Simulation summary

crystal; space group; case; theory; remark; result
Ge(111), with one H on each top Ge atom; -; etch step (*Ge)GeHCl2 → *GeCl + GeHCl(g) (GeHCl leaving), 1.25 nm² cell; HSE06-D3(BJ)//r2SCAN+rVV10; "r2SCAN+rVV10 missed its lab check on barriers; a lower path may exist; the saddle may be that of another motion"; "activation energy barrier 1.44 eV; E_a,rev (from an intermediate) 0.42 eV; overall reaction barrier, taken as the greatest climb from any state to a later one on the energy profile including desorption 1.88 eV"
hydroxylated monoclinic HfO2(001), with 7.6 bridging OH per nm²; -; "Al atom (in CH3AlCl; bonded to C and Cl, and to 3 O of the surface) of the adsorbed product of the step O-H* + AlMe2Cl → O-AlMeCl* + CH4, coverage 0.95 per nm²"; r2SCAN on r2SCAN+rVV10 geometries; the product may have lower forms; "Bader charge on Al in the ground state 2.42 e; Bader charge on core-ionised Al, counting the hole's positive charge 2.67 e; Bader electron gain ΔN of the adsorbate in response to core ionization (overestimates the transferred charge) 0.33"
SnS2; P-3m1; 1T polytype, in shear on (0001) along [2-1-10], other stresses relaxed; r2SCAN+rVV10; "not checked against measurements; the indices depend on the axes' setting, which may be turned 180° about c from the usual one"; γ_eng at τ_peak 7.8 %
clean Ir(111); -; ordered monolayer of the sulfonic acid C18H38O3S (R-SO3H → RSO3* + ½ H2, R = octadecyl), areal density 5.24 nm⁻², 1-molecule supercell; r2SCAN+rVV10 on rev-vdW-DF2 geometries; "this kind of calculation missed its lab check; such changes were mostly too negative"; WF shift vs. uncoated substrate -3.48 eV
amorphous InGaZnO₄ cooled from the melt at 3 K/ps; -; O atom (neighbours Ga at 1.84 Å (which has 4 O), Zn at 1.95 Å (4 O), In at 2.12 Å (5 O)), defect-free, melt-quenched sample 7, broadened by 1 eV, energy scale aligned to the experimental peak of ZnO; LAK with a full core hole on r2SCAN geometries; "not checked against measurements; a learned potential made the glass"; "σ_peak (O K-edge absorption, 1st of 2 peaks) 0.88 Mb; oxygen K-edge photoabsorption cross section at peak 2 of 2 0.87 Mb"
reaction [Ce(C₂H₆O₇P₂)(OH)(H₂O)₅]⁺ ⇌ [Ce(C₂H₅O₇P₂)(OH)(H₂O)₄] + H₂O + H⁺ in aqueous solution; -; ligand, in any protonation state: 1-hydroxyethane-1,1-diphosphonate; ωB97M-V/C-PCM//B3LYP-D4 with no outer waters and a literature proton hydration energy; the same calculation in ωB97M-V/SMD missed its lab check; negative base-10 logarithm of the acid dissociation constant at 25 °C -2.3
a-InGaZnO (In:Ga:Zn = 1:4:1); -; Ga atom (bonded to 4 O at 1.83 to 1.86 Å), defect-free, melt-quenched sample 4; r²SCAN; "such values missed their lab check; a learned potential made the glass"; "⁷¹Ga C_Q -8.4 MHz; EFG asymmetry parameter η 0.64"
SiO₂(101) (α-cristobalite, 4.9 single silanols/nm²); -; "band of the bend of OH bonded to Hf and Si (mixed with the Si-O stretch of OH bonded to Si; bend of OH bonded to Si; the higher in wavenumber of 2 such; 2 modes per cell) at the reacting site before the step Hf-O-H* + SiCl4 → Hf-O-SiCl3* + HCl (earlier: HfCl4 binds at O-H and loses Cl as HCl, then H2O replaces the grafted group's Cl with OH, releasing HCl (three times)), supercell cross-section 1.6 nm²"; r2SCAN+rVV10; such values missed their lab check in r2SCAN+rVV10; intensity-weighted ⟨ν̃_harm⟩ 1004 1/cm
polar orthorhombic (Pca21) Hf0.5Zr0.5O2; -; (011) film at -2% biaxial strain, one quasi-random Hf16Zr16O64 cell, uniform polarization reversal through the tetragonal structure; LDA; not checked against measurements; "polarization switching barrier 51.1 meV per formula unit; P_s = ΔP/2 along the c axis 60.1 μC cm⁻²"
a-InGaZnO (In:Ga:Zn = 2:1:1); -; "O atom (bonded to 2 In and 2 Zn; 2.67 Å from the defect) at an O vacancy with one H 2.1 Å away (charge -1; as H on metal; the missing O was bonded to 2 Ga and 1 Zn; the metals nearest to the vacant site are Ga at 1.6 Å, Zn at 1.9 Å, Ga at 1.9 Å, Ga at 2.7 Å and Zn at 3.4 Å)"; r²SCAN; "not checked against measurements; a learned potential made the glass; it may ionize in a larger cell; metals trap two of the electrons, and in HSE06 such forms are almost never as stable as charge +1; without the cell's charged background, about 0.2 eV higher per unit of positive charge; with the core hole its sign may differ"; "O 1s BE shift (initial state only) vs. mean O BE of the defect-free film -0.10 eV; initial-state contribution to the O 1s binding energy shift, referenced to the same atom with no defect present 0.17 eV"
Au at the Σ3 (110) twist grain boundary in bcc Mo; -; one solute atom per 0.84 nm²; RPBE; the same calculation in r2SCAN missed its lab check; impurity segregation energy from substitutional solution in bulk molybdenum, energetically most favourable site (negative if bound) -0.42 eV
surface reaction CN* → C* + N* over the Al-terminated (100) plane of NiAl; -; -; rev-vdW-DF2; this method missed its lab check; forward activation barrier from the adsorbed reactant 1.65 eV
ZnTe (F-43m) with Li on 1.56% of the Zn sites (2.8×10²⁰ cm⁻³); -; periodic array of neutral dopants, at the undoped r2SCAN+rVV10 lattice, no spin-orbit coupling; TASK on r2SCAN geometries; the same calculation in HSE06 missed its lab check; "computed energy gap change of the dopant-free host with an equal number of holes in a homogeneous neutralizing background 0.000 eV; absorption-edge upshift ΔE (undoped host + jellium, same hole concentration p) 0.199 eV; m*_h,opt of the undoped host at matched carrier density with jellium compensation 0.508 m_e; unscreened Drude plasma frequency of the pure host with equivalent jellium-compensated hole doping 0.869 eV"
the aqueous conversion of [Ce(C6H5O3)(H2O)6]²⁺ (dodecahedral, doublet, ligand bound by 1 carbonyl O and 1 phenolic O) to [Ce(C6H5O3)(H2O)7]²⁺ (dodecahedral, doublet, ligand bound by 1 phenolic O); -; "balanced by liquid water; ligand, in any protonation state: maltolate"; ωB97M-V/SMD//B3LYP-D4 with no outer waters; not checked against measurements; ΔG⦵ at 25 °C 22.6 kJ mol⁻¹
amorphous In-Zn oxide (In:Zn = 5:1); -; "In atom (bonded to 4 O; 3.60 Å from the defect) at an O vacancy holding two H (charge +2; as one H on metal and a hydroxyl; the missing O was bonded to 3 In; nearest metals In at 2.0 Å, In at 2.1 Å, In at 2.3 Å, Zn at 3.4 Å and In at 3.6 Å)"; r²SCAN; "such values missed their lab check, which had only other elements; a learned potential made the glass"; "¹¹⁵In quadrupolar coupling constant C_Q 249 MHz; EFG asymmetry parameter η 0.68"
Al(N(CH₃)₂)3I(a) → Al(N(CH₃)₂)3(a) + I(a) on Al/Cu-terminated η2-CuAl(001) in the b < c < a setting; -; -; RPBE//rev-vdW-DF2; -; forward activation barrier from the adsorbed reactant 0.59 eV
a-InGaZnO (In:Ga:Zn = 2:3:1); -; "13 O atoms (those within 4 Å of the defect) at an O vacancy (charge 0; the missing O was bonded to 1 In and 2 Ga; nearest metals In at 1.3 Å, Ga at 1.8 Å, Ga at 2.4 Å, In at 3.3 Å and Zn at 3.5 Å)"; r²SCAN; "not checked against measurements; a learned potential made the glass"; average initial-state O 1s BE shift vs. the same atoms in the defect-free cell 0.07 eV
amorphous In-Ga-Zn oxide (In:Ga:Zn = 1:3:6); -; "Zn atom (bonded to 4 O; 3.58 Å from the defect) at an O vacancy holding one H (charge -1; as H on metal; the missing O was bonded to 2 Ga and 1 Zn; nearest metals Ga at 1.7 Å, Zn at 1.9 Å, Ga at 2.5 Å, Zn at 3.2 Å and Ga at 3.3 Å)"; r²SCAN; "not checked against measurements; a learned potential made the glass; it may ionize in a larger cell; metals trap two of the electrons, and in HSE06 such forms are almost never as stable as charge +1; without the cell's charged background, about 0.2 eV higher per unit of positive charge; with the core hole its sign may differ"; "Zn 1s BE shift (initial state only) vs. mean Zn BE of the defect-free film -0.10 eV; initial-state contribution to the Zn 1s binding energy shift, referenced to the same atom with no defect present -0.04 eV"
isolated Re atom on a single MoTe₂ layer; -; non-reacted adsorption configuration; HSE06+D3(BJ)//r2SCAN+rVV10; "the same calculation in r2SCAN+rVV10 missed its lab check; an atom lies within the surface"; energy required to remove the adatom from the surface to vacuum as a free atom 4.98 eV
2H-aluminum nitride; -; oxygen interstitial (Oᵢ), total magnetic moment 1 μB for q = +1 and 0 μB for q = 0; DD-r2SCAN; "the same atoms are lower as another defect; such values missed their lab check"; "E_em^vert (e⁻ capture, initial q = +1) 3.65 eV; vertical excitation energy from the defect level to the CBM, initial charge state 0 6.59 eV; E_em for hole capture at q = 0 (vertical, if radiative) 0.05 eV; vertical excitation energy from the VBM to the defect level, initial charge state +1 2.99 eV"
Ge substituting for Cu at the Σ5 (310)[001] symmetric tilt grain boundary in θ-CuAl2; -; substituting for Cu on the boundary plane, one solute atom per 0.91 nm²; r²SCAN; not checked against measurements; E_seg vs. substitutional solute in bulk CuAl₂ (E_seg < 0: segregation favored) 0.03 eV
the reaction Ru(cyclo[CH2CHCHCHCHCH])(CO)3* → Ru(CO)3* + cyclo[CH2CHCHCHCHCH]* on Ru(10-11); -; -; harmonic transition-state theory on RPBE//rev-vdW-DF2; "a ligand is bound by another atom than usual; the barrier may be too low, as DFT didn't follow the whole path; the barrier may be far too high, as the path may not begin at the reactant's lowest pose"; log10 of the site-normalized backward rate constant in s⁻¹ at unit coverages, 300 °C 8.3
titanium diboride; P6/mmm, no. 191; diffusion of interstitial iron; r²SCAN; not checked against measurements; "migration barrier within the (001) plane 0.22 eV; 3D migration barrier 2.07 eV"
rock-salt-structured MgO with 2 Ti-for-Mg substitutions and 2 Mg vacancies among 16 formula units; -; most stable configuration found, fully relaxed, C2/m symmetry, pseudocubic a ≤ b ≤ c; PBEsol; the same calculation in PBEsol on the r2SCAN+rVV10 structure missed its lab check; "high-frequency dielectric constant along a 3.71; relative permittivity at optical frequencies for E ∥ b 3.77; ε_∞ along c 3.62"
anatase (titanium dioxide); -; cobalt substituting for titanium (CoTi), N↑ − N↓ equivalent to 1 μB at q = 0 and 2 μB at q = -1, higher-lying local minimum at q = -1; r²SCAN; "the same atoms are lower as another defect; a lower electronic state was found; the host also self-traps holes; such energies were too low in their lab check"; "E_em for hole capture at q = -1 (vertical, if radiative) 0.57 eV; vertical excitation energy from the VBM to the defect level, initial charge state 0 2.17 eV"
(10-10) surface of LaCl₃; -; reaction La(CF3COO)* + 2 Cl* → La vacancy + LaCl2(CF3COO)(g) at a top La atom (originally bonded to 8 Cl), 1.96 nm^2 surface supercell; r2SCAN+rVV10; not checked against measurements; desorption energy of the etching product 5.06 eV
the reaction Ti(N(CH3)2)2Cl2* → Ti(N(CH3)2)2Cl* + Cl* on Si-terminated C54-TiSi2(111) precovered with 5.1 I per nm²; -; 1.36 nm² cell; r2SCAN+rVV10//rev-vdW-DF2; "the same calculation in rev-vdW-DF2 missed its lab check on clean surfaces' barriers; the barrier may be too high, as the path starts above the reactants' lowest state; the layer rearranges into a higher form than its reference, and a lower one may exist; any barrier to entering the layer is left out"; transition-state energy relative to the gas-phase reactant -0.29 eV
ordered Mg₀.₅Zn₀.₅O; Pmc2₁, no. 26; hafnium substituting for magnesium (HfMg), atomically ordered alloy; HSE06; this charge state isn't settled; "closest hafnium–oxygen distance, charge state +2 1.96 Å; off-centre displacement of the Hf atom at charge +2 0.08 Å"
near-interface V_Si in the Si(001)/SiO₂ system, interface model 3; -; depth 4.9 Å in Si (interface 1), site coordinated by 4 Si; HSE06; "one site in one model; a metastable level; a nearby site is lower; a lower state of another sort isn't counted; a broken-symmetry spin state; this method missed its lab check"; E_t − E_v (0/-2), Si 0.74 eV
clean Pd(111); -; "C atom (bonded to 3 H and Si; one of 2 alike) of intact adsorbed SiMe2(NMe2)2, adsorbate coverage of 0.95 per nm²"; RPBE ΔSCF on r2SCAN+rVV10 geometries; not checked against measurements; E_B(C 1s) + Φ(adsorbate-free surface) − E_B(C 1s, C bonded to 3 H and Si in SiMe2(NMe2)2 gas) -0.25 eV
third intermediate in the aqueous cleavage of the Ge-N bond of Ge(OH)3-NHGeH3 (a cluster model of germanium oxynitride) by H2O2 (keeping its O-O bond); -; "3 further explicit waters, etchant at 1 mol/L, associative path; at this point: adduct"; ωB97M-V/SMD//B3LYP-D4; -; "Wiberg index of the scissile Ge–N bond to the leaving group 0.48; net atomic charge of the germanium centre from intrinsic atomic orbitals 1.69 e; intrinsic atomic orbital (IAO) charge of the departing nitrogen -0.86 e"
amorphous Si₃N₄ model with F and NH, rearranged, after 5.2 HF per square nanometre have adsorbed; -; 1.16 nm^2 surface supercell; r2SCAN+rVV10; "a rebuilt layer, which a real surface needn't reach; one patch of a glass that a learned potential made"; modification-induced vacuum level shift, measured against the potential deep inside the slab -1.33 eV